Calculated properties

Compound, System, Theory, Remark, ΔE_el for the reaction [eV], "Free energy of reaction, ΔG_r, at 200 °C and a partial pressure of 1 bar for each gas [eV]", "Free energy of reaction, ΔG_r, at 300 °C and a partial pressure of 1 bar for each gas [eV]", "Free energy of reaction, ΔG_r, at 400 °C and a partial pressure of 1 bar for each gas [eV]"
reaction Ru(hfac)2(CO)2(g) + Si2H6(g) → Ru(s) + 2 SiH3OC(CF3)(CHC(CF3)(O))(g) + 2 CO(g), hfac: hexafluoroacetylacetonate, optB88-vdW//rev-vdW-DF2, "this method missed its lab check, putting depositions too far uphill", 1.39, -0.46, -0.82, -1.18
reaction Cu(hfac)(cod)(g) + 4 O2(g) + 5/3 NH3(g) → Cu(s) + cod(g) + 5 CO2(g) + 5/6 N2(g) + 6 HF(g), "cod: 1,5-cyclooctadiene, hfac: hexafluoroacetylacetonate", r2SCAN+rVV10//rev-vdW-DF2, "this method missed its lab check, putting depositions too far uphill", -17.11, -21.60, -22.48, -23.36